Simulation summary

formula  case  theory  remark  result
Ba,Ta-codoped polar orthorhombic Hf0.5Zr0.5O2 (Pca2₁) with 6.25% Ba and 12.5% Ta on the cation sites  σ = 0, Hf13Zr13Ta4Ba2O64 SQS (one configuration), lowest path found for P reversal of 32 f.u., no constraint on the path  r²SCAN+rVV10  the saddle is unconfirmed  transition-state cell volume normalised by the number of cation sites 34.85 Å3; calculated band-gap energy (at the transition state) 4.07 eV
Hf0.5Zr0.5O2:Se in the polar Pca21 orthorhombic phase, 3.12% anion-site substitution  σ = 0, Hf16Zr16O62Se2 SQS (one configuration), lowest path found for P reversal of 32 f.u., no constraint on the path  r²SCAN+rVV10  -  transition-state cell volume normalised by the number of cation sites 34.33 Å3; calculated band-gap energy (at the transition state) 2.59 eV
HfO2:Be (Pca2₁, 3.12% cation-site substitution, 1.56% of O sites vacant for charge balance)  ε = +2% (biaxial), (111) film, Hf31BeO63 SQS supercell, uniform P reversal, oxygen moving across the cation planes via a Pbcm structure  r²SCAN+rVV10  -  transition-state cell volume normalised by the number of cation sites 33.23 Å3; calculated band-gap energy (at the transition state) 3.78 eV
Hf0.75Zr0.25O2:Ca (Pca2₁, 6.25% cation-site substitution, 3.12% of O sites vacant for charge balance)  stress-free, single Hf23Zr7Ca2O62 special quasirandom structure, collective polarization reversal through the nonpolar tetragonal intermediate  r²SCAN+rVV10  the tetragonal structure is distorted  transition-state cell volume normalised by the number of cation sites 33.74 Å3; calculated band-gap energy (at the transition state) 4.27 eV
Sc,Mo-codoped polar orthorhombic Hf0.5Zr0.5O2 (Pca2₁) with 12.5% Sc and 6.25% Mo on the cation sites  fully relaxed, single Hf13Zr13Sc4Mo2O64 SQS  r²SCAN+rVV10  -  cell volume divided by the number of cation sites 33.34 Å3; avg. polar displacement of anions vs. ideal fluorite lattice sites 0.266 Å
Y,Ta-codoped polar orthorhombic HfO2 (Pca2₁) with 6.25% Y and 6.25% Ta on the cation sites  ε = +2% (biaxial), (001) film, Hf28Y2Ta2O64 SQS supercell, uniform P reversal, oxygen moving across the cation planes via a Pbcm structure  r²SCAN+rVV10  -  transition-state cell volume normalised by the number of cation sites 33.09 Å3; calculated band-gap energy (at the transition state) 3.93 eV
polar o-phase Hf0.5Zr0.5O2 (Pca2_1) doped with Mg on 3.12% of cation sites, with 1.56% of the O sites vacant for charge compensation and a further 1.56% vacant uncompensated  cell relaxed to zero stress, single Zr16Hf15MgO62 SQS, all units switched together through Pbcm, oxygen penetrating the cation planes  r²SCAN+rVV10  -  transition-state cell volume normalised by the number of cation sites 32.64 Å3; calculated band-gap energy (at the transition state) 1.51 eV
Ti-alloyed polar Pca2₁ ZrO2 with Ti on 12.5% of cation sites  (001) film, -2% biaxial strain, one Zr28Ti4O64 SQS, lowest-barrier unconstrained switching path found, 32 f.u.  r²SCAN+rVV10  -  transition-state cell volume normalised by the number of cation sites 32.48 Å3; calculated band-gap energy (at the transition state) 3.39 eV
wurtzite AlN co-doped with Mg (8.33% of cation sites) and Ti (8.33% of cation sites)  (0001) film, +3% biaxial strain, one Al40Mg4Ti4N48 SQS, lowest-barrier unconstrained switching path found, 48 f.u.  r²SCAN+rVV10  -  transition-state cell volume normalised by the number of cation sites 22.14 Å3; lattice parameter ratio c/a of the transition-state structure 1.501; calculated band-gap energy (at the transition state) 1.89 eV
wurtzite ZnO with Ca on 25% of the cation sites  (0001) film at +2% biaxial strain, one quasi-random Zn36Ca12O48 cell  r²SCAN+rVV10  -  cell volume divided by the number of cation sites 25.84 Å3; c/a ratio 1.469; average internal parameter u 0.4093; σ_in-plane, mean (+ tensile, − compressive) 2.8 GPa
hexagonal wurtzite Al0.67Sc0.33N with 4.17% anion-site As doping  σ = 0, Al32Sc16N46As2 SQS (one configuration), lowest path found for P reversal of 48 f.u., no constraint on the path  r²SCAN+rVV10  -  transition-state cell volume normalised by the number of cation sites 24.26 Å3; lattice parameter ratio c/a of the transition-state structure 1.569; calculated band-gap energy (at the transition state) 2.49 eV
Ge,Sn-codoped polar orthorhombic ZrO2 (Pca2₁) with 6.25% Ge and 6.25% Sn on the cation sites  σ = 0, Zr28Ge2Sn2O64 SQS (one configuration), lowest path found for P reversal of 32 f.u., no constraint on the path  r²SCAN+rVV10  -  transition-state cell volume normalised by the number of cation sites 34.06 Å3; calculated band-gap energy (at the transition state) 4.41 eV